First-principles data

formula; symmetry; functional; incompressibility [GPa]; experiment
SrCaLa2Rh; P4/mmm; PBEsol; 35; -
monoclinic TaRe3; P2/m; PET-MAD-S 1.6 (machine-learned potential); 231; -
tetragonal Y2SiSe; P4/mmm; PET-OMAD-S (machine-learned potential); 73; -
Mg2Cd4Se5Te; P3m1; PET-OMat-S (machine-learned potential); 43; -
trigonal CaSn2; P-3m1; PBEsol; 40; -
tetragonal AgAlSiTe4; I-4; PBEsol; 34; -
pyrite-type NiS2; Pa-3; PET-OMAD-S (machine-learned potential); 109; bulk modulus 109 GPa (vaesite, isothermal, linear P-V fit to 4 GPa, static compression)
monoclinic LiAg2In3O6; C2/m; MACE-MPA-0 (machine-learned potential); 96; -
hexagonal Ba2PdCuP2; P-6m2; PBEsol; 71; -
cubic VMo2Mn; F-43m; PBEsol; 264; -
Ta2Nb3C2N3; P-6m2; PBEsol; 323; -
tetragonal AgAlGeSe4; I-4; PET-OMat-S (machine-learned potential); 29; -